| formula | space group | system | functional | remark | result |
|---|---|---|---|---|---|
| 3C-silicon carbide | - | Ir incorporated on the C sublattice, +1 charge state, 1 × 10²⁰ defects per cm³, excluding phonon scattering by free carriers | r²SCAN + T-matrix and Boltzmann transport | this method missed its lab check on dopants that give free carriers | average mass-only phonon-defect scattering rate at 2 THz 4.5 ns⁻¹; average mass-only phonon-defect scattering rate at 3 THz 61 ns⁻¹; average mass-only phonon-defect scattering rate at 4 THz 830 ns⁻¹; average mass-only phonon-defect scattering rate at 6 THz 130 ns⁻¹; average mass-only phonon-defect scattering rate at 8 THz 65 ns⁻¹; average mass-only phonon-defect scattering rate at 12 THz 79 ns⁻¹ |
| alpha-Al2O3 | R-3c | Au on Al's site, charge -2, Au relaxed off the site, no free-carrier scattering, 1e20 defects/cm³ | HSE06 (partly with r²SCAN force constants) + T-matrix and Boltzmann transport | the same calculation in r2SCAN missed its lab check on dopants that give free carriers | average mass-only phonon-defect scattering rate at 2 THz 5.5 ns⁻¹; average mass-only phonon-defect scattering rate at 3 THz 110 ns⁻¹; average mass-only phonon-defect scattering rate at 4 THz 530 ns⁻¹; average mass-only phonon-defect scattering rate at 6 THz 78 ns⁻¹; average mass-only phonon-defect scattering rate at 8 THz 68 ns⁻¹; average mass-only phonon-defect scattering rate at 12 THz 42 ns⁻¹ |
| cubic boron nitride | - | Al incorporated on the B sublattice, neutral, defect concentration 1 × 10²⁰ cm⁻³ | r²SCAN + T-matrix and Boltzmann transport | this method missed its lab check | average mass-only phonon-defect scattering rate at 3 THz 0.039 ns⁻¹; average mass-only phonon-defect scattering rate at 4 THz 0.13 ns⁻¹; average mass-only phonon-defect scattering rate at 6 THz 0.85 ns⁻¹; average mass-only phonon-defect scattering rate at 8 THz 3.8 ns⁻¹; average mass-only phonon-defect scattering rate at 12 THz 57 ns⁻¹; average mass-only phonon-defect scattering rate at 16 THz 80 ns⁻¹ |
| indium gallium zinc oxide (ZnInGaO4) | No. 160 | Co incorporated on the Ga sublattice, ordered configuration, charge state 0, spin S = 2/2, n_def = 1 × 10²⁰ cm⁻³ | HSE06 (partly with r²SCAN force constants) + T-matrix and Boltzmann transport | the same calculation in r2SCAN missed its lab check; leaves out scattering by the defect's spin or reorientation; the real, disordered material conducts heat much less well | average mass-only phonon-defect scattering rate at 0.5 THz 0.00013 ns⁻¹; average mass-only phonon-defect scattering rate at 1 THz 0.0020 ns⁻¹; average mass-only phonon-defect scattering rate at 1.5 THz 0.010 ns⁻¹; average mass-only phonon-defect scattering rate at 2 THz 0.031 ns⁻¹; average mass-only phonon-defect scattering rate at 3 THz 0.051 ns⁻¹; average mass-only phonon-defect scattering rate at 4 THz 0.37 ns⁻¹ |
| MgO | Fm-3m | In on Mg's site, charge +1, no free-carrier scattering, 1e20 defects/cm³ | HSE06 (partly with r²SCAN force constants) + T-matrix and Boltzmann transport | the same calculation in r2SCAN missed its lab check on dopants that give free carriers | average mass-only phonon-defect scattering rate at 2 THz 2.0 ns⁻¹; average mass-only phonon-defect scattering rate at 3 THz 25 ns⁻¹; average mass-only phonon-defect scattering rate at 4 THz 330 ns⁻¹; average mass-only phonon-defect scattering rate at 6 THz 73 ns⁻¹; average mass-only phonon-defect scattering rate at 8 THz 29 ns⁻¹; average mass-only phonon-defect scattering rate at 12 THz 21 ns⁻¹ |
| zinc-blende AlP | F-43m | As on Al's site, charge +2, no free-carrier scattering, 1e20 defects/cm³ | PBEsol (partly with r²SCAN force constants) + T-matrix and Boltzmann transport | the same calculation in r2SCAN missed its lab check on dopants that give free carriers | average mass-only phonon-defect scattering rate at 1 THz 0.15 ns⁻¹; average mass-only phonon-defect scattering rate at 1.5 THz 1.1 ns⁻¹; average mass-only phonon-defect scattering rate at 2 THz 5.9 ns⁻¹; average mass-only phonon-defect scattering rate at 3 THz 96 ns⁻¹; average mass-only phonon-defect scattering rate at 4 THz 45 ns⁻¹; average mass-only phonon-defect scattering rate at 6 THz 29 ns⁻¹ |
| rutile SnO2 | P42/mnm | Hf on Sn's site, neutral, 1e20 defects/cm³ | PBEsol (partly with r²SCAN force constants) + T-matrix and Boltzmann transport | the same calculation in r2SCAN missed its lab check | average mass-only phonon-defect scattering rate at 1.5 THz 0.32 ns⁻¹; average mass-only phonon-defect scattering rate at 2 THz 1.6 ns⁻¹; average mass-only phonon-defect scattering rate at 3 THz 20 ns⁻¹; average mass-only phonon-defect scattering rate at 4 THz 12 ns⁻¹; average mass-only phonon-defect scattering rate at 6 THz 7.7 ns⁻¹; average mass-only phonon-defect scattering rate at 8 THz 14 ns⁻¹ |
| aluminum arsenide (AlAs) | - | H incorporated on the As sublattice, q = 0, H displaced into an interstitial–vacancy-like geometry, n_def = 1 × 10²⁰ cm⁻³ | r²SCAN + T-matrix and Boltzmann transport | this method missed its lab check | average mass-only phonon-defect scattering rate at 0.5 THz 0.015 ns⁻¹; average mass-only phonon-defect scattering rate at 1 THz 0.23 ns⁻¹; average mass-only phonon-defect scattering rate at 1.5 THz 1.2 ns⁻¹; average mass-only phonon-defect scattering rate at 2 THz 3.7 ns⁻¹; average mass-only phonon-defect scattering rate at 3 THz 23 ns⁻¹; average mass-only phonon-defect scattering rate at 4 THz 70 ns⁻¹ |
| indium(III) phosphide (InP) | - | vanadium incorporated on the In sublattice, neutral defect with 2 unpaired electrons, concentration 1 × 10²⁰ cm⁻³ | r²SCAN + T-matrix and Boltzmann transport | this method missed its lab check; leaves out scattering by the defect's spin or reorientation | average mass-only phonon-defect scattering rate at 0.5 THz 0.015 ns⁻¹; average mass-only phonon-defect scattering rate at 1 THz 0.30 ns⁻¹; average mass-only phonon-defect scattering rate at 1.5 THz 2.3 ns⁻¹; average mass-only phonon-defect scattering rate at 2 THz 13 ns⁻¹; average mass-only phonon-defect scattering rate at 3 THz 60 ns⁻¹ |
| monoclinic zirconium dioxide | - | F incorporated on the O sublattice, O site with CN = 3, q = +1, defect conc. 1E20/cm3, excl. free-carrier scattering | HSE06 (partly with r²SCAN force constants) + T-matrix and Boltzmann transport | the same calculation in r2SCAN missed its lab check on dopants that give free carriers; the host's anharmonic force constants fit less well than usual | average mass-only phonon-defect scattering rate at 1.5 THz 0.00055 ns⁻¹; average mass-only phonon-defect scattering rate at 2 THz 0.0018 ns⁻¹; average mass-only phonon-defect scattering rate at 3 THz 0.011 ns⁻¹; average mass-only phonon-defect scattering rate at 4 THz 0.12 ns⁻¹; average mass-only phonon-defect scattering rate at 6 THz 1.5 ns⁻¹; average mass-only phonon-defect scattering rate at 8 THz 4.1 ns⁻¹ |
| zincblende boron phosphide | - | Sn incorporated on the P sublattice, -1 charge state, 1 × 10²⁰ defects per cm³, excluding phonon scattering by free carriers | HSE06 (partly with r²SCAN force constants) + T-matrix and Boltzmann transport | the same calculation in r2SCAN missed its lab check on dopants that give free carriers | average mass-only phonon-defect scattering rate at 1.5 THz 0.31 ns⁻¹; average mass-only phonon-defect scattering rate at 2 THz 1.2 ns⁻¹; average mass-only phonon-defect scattering rate at 3 THz 9.9 ns⁻¹; average mass-only phonon-defect scattering rate at 4 THz 88 ns⁻¹; average mass-only phonon-defect scattering rate at 6 THz 180 ns⁻¹; average mass-only phonon-defect scattering rate at 8 THz 80 ns⁻¹ |
| cubic BAs | F-43m | In on B's site, neutral, 1e20 defects/cm³ | HSE06 (partly with r²SCAN force constants) + T-matrix and Boltzmann transport | the same calculation in r2SCAN missed its lab check; from a small supercell, whose images affect the defect strongly | average mass-only phonon-defect scattering rate at 1.5 THz 0.52 ns⁻¹; average mass-only phonon-defect scattering rate at 2 THz 2.1 ns⁻¹; average mass-only phonon-defect scattering rate at 3 THz 28 ns⁻¹; average mass-only phonon-defect scattering rate at 4 THz 130 ns⁻¹; average mass-only phonon-defect scattering rate at 6 THz 36 ns⁻¹; average mass-only phonon-defect scattering rate at 8 THz 43 ns⁻¹ |
| wurtzite beryllia | No. 186 | C incorporated on the Be sublattice, 1×10²⁰ cm⁻³ defects in the -4 charge state, C displaced on relaxation into an interstitial–vacancy-like pair, without phonon–carrier scattering | PBEsol (partly with r²SCAN force constants) + T-matrix and Boltzmann transport | the same calculation in r2SCAN missed its lab check on dopants that give free carriers | average mass-only phonon-defect scattering rate at 3 THz 0.0059 ns⁻¹; average mass-only phonon-defect scattering rate at 4 THz 0.019 ns⁻¹; average mass-only phonon-defect scattering rate at 6 THz 0.11 ns⁻¹; average mass-only phonon-defect scattering rate at 8 THz 0.45 ns⁻¹; average mass-only phonon-defect scattering rate at 12 THz 2.9 ns⁻¹; average mass-only phonon-defect scattering rate at 16 THz 2.9 ns⁻¹ |
| monoclinic gallium(III) oxide | - | P incorporated on the O sublattice, threefold-coordinated O site with two tetrahedral Ga neighbors, +1 charge state, P displaced off-site, free-carrier scattering neglected, defect concentration 1×10²⁰ cm⁻³ | r²SCAN + T-matrix and Boltzmann transport | this method missed its lab check on dopants that give free carriers | average mass-only phonon-defect scattering rate at 1.5 THz 0.018 ns⁻¹; average mass-only phonon-defect scattering rate at 2 THz 0.065 ns⁻¹; average mass-only phonon-defect scattering rate at 3 THz 0.35 ns⁻¹; average mass-only phonon-defect scattering rate at 4 THz 1.4 ns⁻¹; average mass-only phonon-defect scattering rate at 6 THz 14 ns⁻¹ |
| diamond (carbon) | - | vanadium on a lattice site, charge 0, 1 unpaired e⁻, defect conc. 1E20/cm³ | r²SCAN + T-matrix and Boltzmann transport | this method missed its lab check; leaves out scattering by the defect's spin or reorientation; rough, as its electronic state depends on the k-points | average mass-only phonon-defect scattering rate at 4 THz 0.55 ns⁻¹; average mass-only phonon-defect scattering rate at 6 THz 3.9 ns⁻¹; average mass-only phonon-defect scattering rate at 8 THz 22 ns⁻¹; average mass-only phonon-defect scattering rate at 12 THz 350 ns⁻¹; average mass-only phonon-defect scattering rate at 16 THz 99 ns⁻¹; average mass-only phonon-defect scattering rate at 24 THz 73 ns⁻¹ |
| bixbyite indium(III) oxide | No. 206 | Mo incorporated on the In sublattice, indium site of C2 point symmetry, charge q = +3, scattering from mobile carriers omitted, [defect] = 1 × 10²⁶ m⁻³ | r²SCAN + T-matrix and Boltzmann transport | this method missed its lab check on dopants that give free carriers | average mass-only phonon-defect scattering rate at 0.5 THz 0.00042 ns⁻¹; average mass-only phonon-defect scattering rate at 1 THz 0.0067 ns⁻¹; average mass-only phonon-defect scattering rate at 1.5 THz 0.036 ns⁻¹; average mass-only phonon-defect scattering rate at 2 THz 0.12 ns⁻¹; average mass-only phonon-defect scattering rate at 3 THz 0.86 ns⁻¹; average mass-only phonon-defect scattering rate at 4 THz 3.3 ns⁻¹ |
| beta-Si3N4 | P63/m | P on Si's site, charge -1, P relaxed off the site, like an interstitial beside a vacancy, no free-carrier scattering, 1e20 defects/cm³ | HSE06 (partly with r²SCAN force constants) + T-matrix and Boltzmann transport | the same calculation in r2SCAN missed its lab check on dopants that give free carriers; this method makes the pure crystal's conductivity far too high | average mass-only phonon-defect scattering rate at 2 THz 0.0014 ns⁻¹; average mass-only phonon-defect scattering rate at 3 THz 0.0095 ns⁻¹; average mass-only phonon-defect scattering rate at 4 THz 0.024 ns⁻¹; average mass-only phonon-defect scattering rate at 6 THz 0.18 ns⁻¹; average mass-only phonon-defect scattering rate at 8 THz 0.63 ns⁻¹; average mass-only phonon-defect scattering rate at 12 THz 0.77 ns⁻¹ |
| aluminum nitride (AlN) | - | Sb incorporated on the Al sublattice, neutral, defect concentration 1 × 10²⁰ cm⁻³ | r²SCAN + T-matrix and Boltzmann transport | this method missed its lab check | average mass-only phonon-defect scattering rate at 2 THz 2.0 ns⁻¹; average mass-only phonon-defect scattering rate at 3 THz 18 ns⁻¹; average mass-only phonon-defect scattering rate at 4 THz 170 ns⁻¹; average mass-only phonon-defect scattering rate at 6 THz 140 ns⁻¹; average mass-only phonon-defect scattering rate at 8 THz 58 ns⁻¹; average mass-only phonon-defect scattering rate at 12 THz 70 ns⁻¹ |
| silicon (Si) | - | Ni on a lattice site, neutral, defect concentration 1 × 10²⁰ cm⁻³ | r²SCAN + T-matrix and Boltzmann transport | this method missed its lab check; the change in the bonds probably reaches beyond the atoms calculated; rough, as its electronic state depends on the k-points; rough, as an atom is too loosely held to be harmonic | average mass-only phonon-defect scattering rate at 1 THz 0.033 ns⁻¹; average mass-only phonon-defect scattering rate at 1.5 THz 0.19 ns⁻¹; average mass-only phonon-defect scattering rate at 2 THz 0.76 ns⁻¹; average mass-only phonon-defect scattering rate at 3 THz 11 ns⁻¹; average mass-only phonon-defect scattering rate at 4 THz 50 ns⁻¹; average mass-only phonon-defect scattering rate at 6 THz 27 ns⁻¹ |
| zinc-blende InAs | F-43m | Er on In's site, neutral, 1e20 defects/cm³ | HSE06 (partly with r²SCAN force constants) + T-matrix and Boltzmann transport | the same calculation in r2SCAN missed its lab check | average mass-only phonon-defect scattering rate at 0.5 THz 0.013 ns⁻¹; average mass-only phonon-defect scattering rate at 1 THz 0.44 ns⁻¹; average mass-only phonon-defect scattering rate at 1.5 THz 10 ns⁻¹; average mass-only phonon-defect scattering rate at 2 THz 6.2 ns⁻¹ |
| zincblende Ge0.5Si0.5 | - | N incorporated on the Ge sublattice, host modeled as ordered, neutral charge state, 2S = 1, N in a relaxed off-center position, 1E20 defects/cc | PBEsol (partly with r²SCAN force constants) + T-matrix and Boltzmann transport | the same calculation in r2SCAN missed its lab check; leaves out scattering by the defect's spin or reorientation; from a small supercell, whose images affect the defect strongly; the real, disordered material conducts heat much less well | average mass-only phonon-defect scattering rate at 0.5 THz 0.0076 ns⁻¹; average mass-only phonon-defect scattering rate at 1 THz 0.12 ns⁻¹; average mass-only phonon-defect scattering rate at 1.5 THz 0.63 ns⁻¹; average mass-only phonon-defect scattering rate at 2 THz 2.4 ns⁻¹; average mass-only phonon-defect scattering rate at 3 THz 25 ns⁻¹; average mass-only phonon-defect scattering rate at 4 THz 59 ns⁻¹ |
| baddeleyite-type hafnia | - | W incorporated on the Hf sublattice, +2 charge state, 1 × 10²⁰ defects per cm³, excluding phonon scattering by free carriers | PBEsol (partly with r²SCAN force constants) + T-matrix and Boltzmann transport | the same calculation in r2SCAN missed its lab check on dopants that give free carriers; the change in the bonds probably reaches beyond the atoms calculated; the host's anharmonic force constants fit less well than usual | average mass-only phonon-defect scattering rate at 1.5 THz 0.0013 ns⁻¹; average mass-only phonon-defect scattering rate at 2 THz 0.0051 ns⁻¹; average mass-only phonon-defect scattering rate at 3 THz 0.045 ns⁻¹; average mass-only phonon-defect scattering rate at 4 THz 0.13 ns⁻¹; average mass-only phonon-defect scattering rate at 6 THz 0.16 ns⁻¹; average mass-only phonon-defect scattering rate at 8 THz 0.032 ns⁻¹ |
| germanium (Ge) | - | Sb on a lattice site, +1 charge state, 1 × 10²⁰ defects per cm³, excluding phonon scattering by free carriers | HSE06 (partly with r²SCAN force constants) + T-matrix and Boltzmann transport | the same calculation in r2SCAN missed its lab check on dopants that give free carriers | average mass-only phonon-defect scattering rate at 0.5 THz 0.0049 ns⁻¹; average mass-only phonon-defect scattering rate at 1 THz 0.098 ns⁻¹; average mass-only phonon-defect scattering rate at 1.5 THz 0.85 ns⁻¹; average mass-only phonon-defect scattering rate at 2 THz 9.2 ns⁻¹; average mass-only phonon-defect scattering rate at 3 THz 8.9 ns⁻¹; average mass-only phonon-defect scattering rate at 4 THz 3.7 ns⁻¹ |
| gallium(III) nitride (GaN) | - | Ru incorporated on the Ga sublattice, +1 charge state, 1 × 10²⁰ defects per cm³, excluding phonon scattering by free carriers | HSE06 (partly with r²SCAN force constants) + T-matrix and Boltzmann transport | the same calculation in r2SCAN missed its lab check on dopants that give free carriers; from a small supercell, whose images affect the defect strongly | average mass-only phonon-defect scattering rate at 1 THz 0.0091 ns⁻¹; average mass-only phonon-defect scattering rate at 1.5 THz 0.050 ns⁻¹; average mass-only phonon-defect scattering rate at 2 THz 0.18 ns⁻¹; average mass-only phonon-defect scattering rate at 3 THz 1.4 ns⁻¹; average mass-only phonon-defect scattering rate at 4 THz 12 ns⁻¹; average mass-only phonon-defect scattering rate at 6 THz 14 ns⁻¹ |